Computed values

* a-InGaZnO4 (cooling rate 270 K/ps), O atom (neighbours Ga at 1.87 Å (which has 4 O), In at 2.07 Å (5 O), In at 2.14 Å (5 O); 2.31 Å from the defect) at an O vacancy holding one H (charge +1; as H on metal; the missing O was bonded to 2 In and 1 Ga; nearest metals Ga at 1.9 Å, In at 2.1 Å, In at 2.5 Å, Ga at 3.5 Å and In at 3.5 Å): HSE06 ΔSCF on r2SCAN geometries (remark: not checked against measurements; a learned potential made the glass; without the cell's charged background, about 0.2 eV higher per unit of positive charge) core-level O 1s binding-energy shift (relative to its element's mean in the defect-free film) 0.56 eV